Computed values

formula, space group, case, method, remark, result
Y2Si3O3N4, P-421m, -, r²SCAN, -, density 4.30 g/cm^3; energy relative to the most stable decomposition products 26 meV per atom; cohesive energy 6.50 eV/atom
InSb3Se6, P21/m, -, HSE06+D3, -, calculated E_g 0.85 eV
NdSbSe, P4/nmm, -, r2SCAN+rVV10, -, volume 26.8 A^3/atom
Zr2Fe3Al, P63/mmc, (10-12) surface, r²SCAN, -, work function Φ 3.62 eV
Bi7MnGa16S32, I4, -, r²SCAN, the magnetic order is undecided, magnetization M 0.07 μB per atom
NiHf2N2, I4/mmm, (110) surface plane, r²SCAN, -, r2SCAN molecular adsorption energy of H2 -0.21 eV
Fe3Co7, C2/m, -, "r2SCAN, from the Fermi surface", -, average unscreened plasma frequency 7.13 eV
W7Mo5, Cmmm, (111) surface plane, r²SCAN, -, γ_surf 3.70 J m⁻²